Calculated properties

monoclinic AlZn3Pd2 (#15) / DFT (r2SCAN) / volume per atom 14.0 Å3/atom
Hf2NiAs2 (P63/mmc) / DFT (r2SCAN) / computed band gap 0.00 eV
C2H2N4O3 (P21/c) / r²SCAN+rVV10 / m_e* along b 3.3 m_0 / effective electron mass at 4° to the a direction 10 m_0 / effective electron mass at 4° to the ab-plane normal 27 m_0
CeEu2TaO6 (P21/c) / r²SCAN+U / main component V_zz of the EFG tensor at Eu -12.4 ×10²¹ V/m² / quadrupole asymmetry parameter for europium 0.55 / abs(C_Q) for Eu 270 MHz / maximum europium nuclear quadrupole resonance (NQR) frequency 76.9 MHz / main component V_zz of the EFG tensor at Ta -5.44 ×10²¹ V/m² / quadrupole asymmetry parameter for tantalum 0.99
orthorhombic ordered K0.5Li0.5I (#63) / r²SCAN with spin–orbit coupling / energy separation of the spin-split valence bands 0.00 meV / k-linear spin-splitting coefficient of the valence band 0.00 eV Å / conduction-band spin splitting 0.00 meV / conduction-band spin-splitting coefficient α 0.00 eV Å
rhombohedral IrScBa3O6 (#167) / DFT (r2SCAN) / computed E_g^dir (with SOC) 2.41 eV
tetragonal Sn3Zn4MgBa2 (#115) / DFT (r2SCAN) / n(Ba 5p) per atom summed over filled states 6.0 / occupied Ba 5p band centre relative to E_F -13.73 eV / n(Zn 3d) per atom summed over filled states 10 / occupied Zn 3d band centre relative to E_F -7.51 eV / n(Sn 5s) per atom summed over filled states 1.7 / occupied Sn 5s band centre relative to E_F -7.47 eV
CaWO4 (P21/c) / DFT (r2SCAN) / average Bader volume per Ca atom 12.0 Å³ / average Bader volume per W atom 8.7 Å³ / average Bader volume per O atom 14.1 Å³